According to r2SCAN meta-GGA, CsCo2P2 (No. 139) (+1.6% uniaxial strain along [001]) has a V/N of 20 Å3/atom.